Calculated properties

compound	space group	case	method	remark	result
(0001) surface of β-Si3N4 covered with NH2 (6.0 nm⁻²) and NH (6.0 nm⁻²)	-	reaction N-TaCl4* + N2H4 → N-TaCl3(NHNH2)* + HCl (co-reactant's ligand exchange; following N-H* + TaCl5 → N-TaCl4* + HCl; the grafted Ta is bonded to one N of the surface; one surface proton has also moved), 1.50 nm² cell	RPBE//r2SCAN+rVV10	r2SCAN+rVV10 missed its lab check on barriers; a higher saddle may lie on the way; other bonds change too	activation energy, taken as the largest minimum-to-saddle rise 1.37 eV; E_TS relative to the separated reactants 0.99 eV; reverse activation energy from an intermediate 0.52 eV
O vacancy near the interface of HfO2/SiO2 on the (001) surface of Si	-	3.6 Å into the amorphous HfO2 from interface 3, the second interface of SiO2 with HfO2, at a site bonded to 3 Hf	TASK	one site in one model; shallow levels aren't counted; a lower structure may be missing	most stable defect charge state with the Fermi energy at the top of the silicon valence band 2 e; thermodynamically stable charge state for E_F at the Si CBM 0.00 e
bilayer of GaSe-type Ga2SeTe (Te-Ga-Ga-Se from the bottom) on SnSe2 in AbC BaaB stacking	-	sites lettered from the bottom, anions in capitals, strained to a common lattice	rev-vdW-DF2	not checked against measurements; rough, as the gap is nearly or fully closed; sensitive to the choice of valence shells	energy relative to AbC AccA stacking 16.74 meV per unit cell; vertical separation between the closest atomic planes of neighboring layers 3.230 angstrom
thermal ALD of NiAl on Al/Ni-terminated NiAl(110) from Ni(PF3)4, then Al(CH3)2Cl, then H2	-	doses: 10 Pa for 2 s then 100 Pa for 10 s then 100 Pa for 10 s, with 5 s purges	a mean-field microkinetic model on rev-vdW-DF2 (worse than guessing on published processes)	this model missed its lab check; saturation is unsure, as dense layers rebuild the surface; no growth of NiAl, with solid C favoured; that may be false, as this functional puts deposition too far uphill	net Al deposition per ALD cycle at 100 °C 0.013 atoms/nm²; net Ni deposition per ALD cycle at 100 °C 0.00 atoms/nm²
amorphous oxide of In and Ga in the atomic ratio 2:1	-	O atom (bonded to 2 In and 1 Ga; 2.98 Å from the defect) at interstitial H (charge -1; as H on metal; nearest metals In at 1.9 Å, In at 1.9 Å, Ga at 2.3 Å, In at 3.2 Å and Ga at 3.3 Å)	HSE06 on r2SCAN geometries	such values missed their lab check; a learned potential made the glass; usually not the lowest form at this charge	¹⁷O quadrupolar coupling constant C_Q 5.11 MHz
gas-phase ligand exchange Ir(acac)(cod) + SiH(CH3)3 → IrH(cod) + Si(CH3)3(OC(CH3)(CHC(CH3)(O)))	-	acac: acetylacetonate, cod: 1,5-cyclooctadiene	ωB97M-V on a saddle from the learned potential OrbMol-v2	not checked against measurements; DFT didn't confirm this saddle	electronic energy of the transition state for step 1 of 2 on the singlet pathway relative to the separated reactants -1.3 kJ mol⁻¹
periclase (magnesium oxide)	-	substitutional F impurity at the O site complexed with a vacancy on the Mg sublattice, charge +1, spin 1, about Cs symmetry, nucleus: O with 6 Mg at 2.06 to 2.14 Å, 2.94 Å from the atom with the most spin, mean of 3 alike	PBEsol on HSE06 geometries	HSE06, which gave the structure, may spread the hole too far	isotropic hyperfine interaction with the oxygen-17 nucleus -0.55 MHz; electron–nuclear dipolar coupling constant T for ¹⁷O (A∥ = A_iso + 2T) -3.06 MHz; ¹⁷O quadrupole coupling constant -0.69 MHz; atomic spin population (Voronoi partitioning) 0.041 electrons
O vacancy defect near the interface of an amorphous SiO2 film with a β-Ga2O3(010) substrate	-	2.4 Å into the β-Ga2O3 from interface 1, at a site bonded to 4 Ga	HSE06 hybrid DFT	one site in one model	M_tot (spin) for charge state +1 1 Bohr magnetons; minimum Ga–Ga distance across the vacancy (q = +1) 2.99 angstrom; largest local magnetic moment by Hirshfeld analysis, on Ga, charge state +1 0.31 Bohr magnetons
zinc-blende indium phosphide	F-43m, #216	P on the In site, charge +1, spin 1/2, about C3v symmetry	PBEsol on HSE06 geometries	its structure isn't quite that of the measured centre	total net spin on indium atoms 0.17 electrons; total net spin on phosphorus atoms 0.83 electrons
Si3H8* → SiH3SiH2SiH2* + H* on Nb-precovered, Si-terminated NbSi2(10-12) (16.9 Nb/nm²)	-	1.53 nm² cell	optB88-vdW//rev-vdW-DF2	the same calculation in rev-vdW-DF2 missed its lab check on clean surfaces' barriers; the surface itself rearranges; the layer rearranges into a lower form than its reference; an adsorbed state may be short-lived; the layer is metastable; no saddle, as the path falls straight to the products; a reactant or product has no intact minimum; further bonds break past the saddle	energy of the highest point on the proposed reaction path with respect to the isolated adsorbed products 2.48 eV
ordered Hf0.5Zr0.5O2	Pc, #7	substitutional C impurity at the O site complexed with a substitutional Sr impurity at the Hf site, polar orthorhombic phase, Hf and Zr in alternate (001) planes, charge -1, spin 1/2, on the O site with 2 Hf and 1 Zr at a mean 2.11 Å, about C1 symmetry, nucleus: O with 2 Hf at 2.13 to 2.28 Å and 2 Zr at 2.18 to 2.20 Å, 2.62 Å from the atom with the most spin	PBEsol on HSE06 geometries	-	isotropic hyperfine interaction with the oxygen-17 nucleus -13.2 MHz; electron–nuclear dipolar coupling constant T for ¹⁷O (A∥ = A_iso + 2T) -4.84 MHz; ¹⁷O quadrupole coupling constant -1.28 MHz; atomic spin population (Voronoi partitioning) 0.033 electrons
3C-SiC	F-43m	interstitial H next to interstitial H, 3C polytype, charge 0, Cs symmetry, local vibrational mode: the highest of 5, mainly a stretch of C-H	r2SCAN meta-GGA	rough, as the stretch pulls hard on its neighbours	ω_harm 3256 cm^-1; harmonic frequency with both H atoms of the defect replaced by D 2366 cm^-1; wavenumber ν̃ in the harmonic approximation (C-13 rather than C-12 at a site 1.08 Å away from the defect's H) 3250 cm^-1